Within optB88-vdW//rev-vdW-DF2, HCHO* dissociation to CH$_{2}$* and O* on Ru(0001) with 1.9 preadsorbed methylcyclopentadienyl groups per nm² (1.59 nm² surface supercell) (remark: the same calculation in rev-vdW-DF2 missed its lab check on clean surfaces' barriers; the clean surface's cell may differ in width) is found to have an energy of the transition state less that on the clean surface, both relative to the gas of -0.07 eV. Within r2SCAN+rVV10//rev-vdW-DF2, the reaction (CH3)2NNH2* + O* → CH3N(CH2)NH2* + OH* on Mo(110) precovered with 10.7 O per nm² (1.12 nm² cell) (remark: the same calculation in rev-vdW-DF2 missed its lab check on clean surfaces' barriers; the layer has a lower arrangement that the search missed; the layer rearranges into a higher form than its reference, and a lower one may exist) is found to have an energy of the transition state less that on the clean surface, both relative to the gas of 1.02 eV.